First-principles data

Crystal & Space group & System & Theory & Remark & Result \\
\hline
bare GaAs(110) & - & Cl atom (bonded to As of the surface) of reacted Cl2 (split into Cl (on As) and Cl (on Ga)), coverage 0.74 per nm² & r2SCAN ΔSCF on r2SCAN+rVV10 geometries & not checked against measurements; other products may be lower & Cl 2p3/2 core-level shift (CLS) from Cl bonded to Cl in the free Cl2 molecule -4.24 eV; Cl 2p3/2 initial-state shift vs Cl bound to Cl in gaseous Cl2 -1.28 eV; ΔBE_final-state(Cl 2p3/2) relative to Cl bonded to Cl in Cl2(g) -2.96 eV \\
θ-Al2O3 & C2/m & Ga on Al's site next to Hf on Al's site, charge 0, spin 1/2, on the Al site with 4 O at a mean 1.77 Å and the Al site with 6 O at a mean 1.93 Å, about C1 symmetry, nucleus: O with 2 Al at 1.76 to 1.80 Å and 1 Ga at 1.87 Å, 3.24 Å from the atom with the most spin & r2SCAN on HSE06 geometries & this charge is never the stable one; in a test radical the isotropic part was over 25% off the all-electron value & ¹⁷O isotropic hyperfine coupling constant -151 MHz; ¹⁷O dipolar hyperfine coupling T (A∥ = a_iso + 2T) -16.5 MHz \\